Computed values

monoclinic K₂O₅Ti₂ (C2/m) / HSE06 / high-frequency dielectric constant ε∞ 3.13 / lowest zone-center optical phonon frequency 2 cm-1 / maximum phonon frequency ω_max at Γ (with NAC) 962 cm-1